Calculated properties

Cd12Gd3Ca (P-6m2) / PET-OMat-S (machine-learned potential) / elastic constant C44 18.67 GPa / Poisson's ratio (Hill average) 0.351 / longitudinal speed of sound in a polycrystal 2.952 km/s / transverse speed of sound in a polycrystal 1.414 km/s / elastic Debye temperature 162.6 K
Ni3P2 (P4/mbm), at 6 GPa / revTPSS / density of states within about 0.2 eV of the Fermi level 0.257 states/eV per atom
ZnMn3SeTe3 (P3m1) / PET-OMat-S (machine-learned potential) / energy of formation -0.25 eV/atom
C4H6AuF6N2P (Pa-3), +1% uniaxial strain along [110] / HSE06+D3(BJ) (remark: doubtful: the cells may differ in a second way, such as a distortion that only some of them made, so their differences needn't come from the stated change) / calculated band gap 5.87 eV
corundum-type In2S3 / PBEsol / calculated band gap 0.45 eV; vs measured: In2S3 (β, I41/amd): band gap 2.1 eV (indirect)
Sn2As2Te5 (P-3m1) / r2SCANh (remark: doubtful) / calculated band gap 0.42 eV
TlAu (Pnma) / r²SCAN / calculated band gap 0.00 eV; vs measured: TlAu (phase not stated): band gap 0 eV (a metal, no gap)
chalcopyrite MgGeP2 / PBEsol / hole mass (harmonic mean over directions) 0.272 m_e / median energy of the optical transitions 4.103 eV
CBr3F (Pnma) / mBEEF (remark: doubtful: it includes the strain energy of another functional's geometry) / energy of formation -0.46 eV/atom
WNb3ZrN5 (Imm2) / PBEsol / density 9.702 g/cm³ / mean distance to the nearest neighbour 2.161 Å / lattice constant a 3.073 Å / lattice constant b 4.345 Å / lattice constant c 15.99 Å / mean distance from the W site to its 6 nearest neighbours 2.180 Å
LiAgGa2Se4 (I-4) / r²SCAN / mean electron mass 0.18 m_e
LaSeH (P-6m2) / PBEsol / elastic constant C13 37.69 GPa / elastic constant C33 154.7 GPa / elastic constant C44 50.85 GPa / median energy of the optical transitions 4.934 eV / Poisson's ratio (Hill average) 0.229 / longitudinal speed of sound in a polycrystal 4.843 km/s